Ga dangling bond (back-bonds to two As and one O) near Al2O3 on In0.5Ga0.5As(001) with a cation-terminated surface, 0.5 Å into the In0.5Ga0.5As from interface 1, the upper cation-terminated (001) face of In0.5Ga0.5As against Al2O3, total charge 0, reaction: among the atoms of Ga• + HCl, a step that breaks As-In, In-O, O-Al and Cl-H and forms In-O, In-Cl, Ga-H and Al-O by RPBE (remark: one path at one site in one model; an end point may not be fully relaxed; not checked against measurements) → final-state energy, EFS, with the bare neutral dangling bond and HCl in the gas phase as the energy zero 0.71 eV